DFT results

PdCuBiO (space group P4/nmm) by r2SCAN -> calculated density 8.770 g/cm³, mean NN distance 2.356 Å, lattice parameter a 3.937 Å, c-axis length 9.648 Å, ⟨d⟩ from the Bi site to its 5 NNs 2.773 Å
CsKTe (space group F-43m) by r2SCAN+D3(BJ)-ATM -> mean atomic volume 52.5 Å3/atom
CuZn2AlTe4 (space group I-42m) by r2SCAN -> directionally averaged hole effective mass (harmonic mean) 0.316 m_0
YSi2 (space group P6/mmm) by r2SCAN -> density of electronic states g(E) within roughly 0.2 eV on either side of the Fermi level 0.575 states/eV per atom, average Fermi velocity 7.239 10⁵ m/s